{"formula": "Hf₄N", "sg": "Cmmm", "xc": "HSE06 hybrid DFT", "computed bandgap energy [eV]": 0.0}